Computed values

H3 O9 P3 Sc2 (P6_3/m, no. 176) was studied in r²SCAN + SOC, where its VB spin splitting equals 0.00 meV, its coefficient α of the SOC-induced valence-band spin splitting equals 0.00 eV Å, its spin-splitting energy ΔE (CB) equals 0.00 meV and its spin-splitting coefficient αCB equals 0.00 eV Å.
Within r²SCAN + SOC, C12H32S2Si4 (P-1, no. 2) is found to have a VB spin splitting of 0.00 meV, a coefficient α of the SOC-induced valence-band spin splitting of 0.00 eV Å, a spin-splitting energy ΔE (CB) of 0.00 meV and a spin-splitting coefficient αCB of 0.00 eV Å.
As1 F6 In1 (R-3, no. 148) was studied in r²SCAN + SOC, where its VB spin splitting equals 0.00 meV, its coefficient α of the SOC-induced valence-band spin splitting equals 0.00 eV Å, its spin-splitting energy ΔE (CB) equals 0.00 meV and its spin-splitting coefficient αCB equals 0.00 eV Å.
Within r²SCAN + SOC, Br6 K2 Sc1 Tl1 (R3, no. 146) is found to have a VB spin splitting of 3 meV, a spin-splitting energy ΔE (CB) of 13 meV and a spin-splitting coefficient αCB of 0.17 eV Å.